When the reaction Ru(cymene)(chd)* → Ru(cyclo[C(CH(CH2)(CH3))CHCHC(CH3)CHCH])(chd)* + H* on Ru(10-15) (chd: 1,3-cyclohexadiene, cymene: p-cymene) is calculated with rev-vdW-DF2, the C-H distance in the transition state (breaking bond) is 1.56 Å, the magnitude of the transition state's imaginary frequency (rigid slab) is 891 cm-1, the net Bader charge on the adsorbate in the transition state is -0.89 e and the zero-point correction to the forward barrier is -0.15 eV.